crystal & space group & case & functional & remark & result \\
\hline
BeSi$_{3}$B$_{21}$As$_{3}$ & P1, no. 1 & - & r2SCAN+rVV10 with the gap of HSE06, with independent particles & - & largest principal refractive index in the long-wavelength limit 2.89; E$_{0}$ (Wemple-DiDomenico model) 6.2 eV \\
LaScPd$_{2}$SnTe & P$\bar{4}$m2, no. 115 & - & PBEsol & - & compression modulus 89 GPa \\
Ga$_{5}$Al$_{7}$O$_{16}$ & R3m, no. 160 & - & r2SCAN & - & magnetic moment per atom 0.00 μ_B/atom \\
Ti$_{3}$GaC & Pm$\bar{3}$m, no. 221 & (310) slab & r2SCAN & - & E$_{surf}$ 2.36 J/m² \\
Ga3SeS2 & C2/m & - & HSE06+D3 & - & computed energy band gap 2.43 eV \\
Cs4PrDy2BiSeS7 & R3m & - & r2SCAN & - & formation energy from the elements -1.82 eV/atom \\
Na$_{2}$NiF$_{4}$ & Pbam, no. 55 & (111) slab & r2SCAN & - & ionisation energy 5.40 eV \\
ScTaB$_{4}$ & Pbam, no. 55 & (211) slab & r2SCAN & - & E$_{surf}$ 2.29 J/m² \\
CdZn2O3 & Cc & - & strained cells' stresses (r2SCAN) & - & longitudinal elastic stiffness given to AMSET 174 GPa \\
TiNb$_{3}$Te$_{3}$I$_{5}$ & R3m, no. 160 & - & r2SCAN+rVV10 & - & G 27 GPa; E 67 GPa \\
BeAl$_{2}$SiN$_{4}$ & Pc, no. 7 & - & r2SCAN & without LO-TO splitting & highest optical phonon frequency at Γ 910 cm-1 \\
Hf$_{2}$B$_{2}$N & R$\bar{3}$m, no. 166 & - & r2SCAN & - & 300 K resistivity of 8-nm-wide square nanowires calculated with the r²SCAN functional 25.9 μΩ-cm \\
Li$_{4}$La$_{3}$Pt$_{4}$ & Immm, no. 71 & (001) slab & r2SCAN & - & E$_{surf}$ 0.85 J/m² \\
monoclinic GaAlO$_{3}$ & C2/m, no. 12 & - & r2SCAN & - & electron DOS mass 0.35 m_e; m*$_{DOS}$,h 4.74 m_e; smallest splitting between the lowest and next conduction bands near the conduction band minimum 2.21 eV; lightest principal electron mass 0.32 m_e; maximum directional electron effective mass 0.38 m_e; absolute CBM offset between spin channels 0.00 eV \\
Si$_{3}$P$_{4}$ & C2/m, no. 12 & temperature: 300 & HSE06 & - & maximum directional lattice thermal conductivity κ$_{lat}$ at T = 300 K (BTE with HSE06 force constants) 55.99 W/(m·K); average isotopically pure lattice thermal conductivity at 300 K (BTE, HSE06) 25.92 W/(m·K); HSE06-BTE ratio of four-phonon to total scattering for heat-conducting modes at T = 300 K 8.7 %; phonon mean free path at 50% cumulative lattice thermal conductivity at 300 K (BTE, HSE06) 129.4 nm; a-axis lattice thermal conductivity at 300 K (BTE, HSE06) 17.21 W/(m·K); BTE-calculated LTC along the b axis at 300 K using HSE06 55.99 W/(m·K) \\
KTlGa$_{2}$Te$_{3}$ & C2/m, no. 12 & (001) slab & r2SCAN+rVV10 & may be polar & E$_{surf}$ 0.57 J/m² \\
AuTaO$_{3}$ & C2/m, no. 12 & - & r2SCAN & - & average volume per atom 14.9 Å^3/atom \\
CuTiO$_{3}$ & Imm2, no. 44 & - & r2SCAN+U with the gap of HSE06, with independent particles & - & optical constant k of the film at 193 nm 1.46; thin-film refractive index (n) at λ = 193 nm 1.92 \\
CaLaNd$_{2}$Te$_{4}$ & P4/mmm, no. 123 & - & r2SCAN & 4f moments left out & magnetic moment per atom 0.00 μ_B/atom \\
Nb$_{2}$V$_{4}$O$_{9}$ & P$\bar{1}$, no. 2 & - & r2SCAN+U & - & crystallographic density D$_{x}$ 5.39 g/cm3; energy relative to competing phases 26 meV atom⁻¹ \\
MoO$_{3}$ & P6$_{3}$/m, no. 176 & temperature: 300 & HSE06 & - & BTE-predicted c-direction phonon thermal conductivity κ$_{ph}$ at 300 K in HSE06 8.13 W/(m·K) \\
TlPbTa$_{2}$O$_{5}$F$_{3}$ & P2$_{1}$/c, no. 14 & temperature: 300 & r2SCAN & - & κ$_{L}$,c(300 K) from DFT (r2SCAN) + phonon BTE 0.81 W/(m·K) \\
Zn$_{3}$Te$_{2}$S & Cmc2$_{1}$, no. 36 & (100) slab & r2SCAN & - & E$_{surf}$ 0.29 J/m² \\
Sr4Mg3Zn5N8 & P3m1 & gap: HSE06, wavelength: 193, period: 100, width: 30, height: 150 & Meep, on r2SCAN with the gap of HSE06 & - & wire-grid polarisation extinction ratio for 193 nm light 40.1 dB; transmission of the wire grid at 193 nm 29 % \\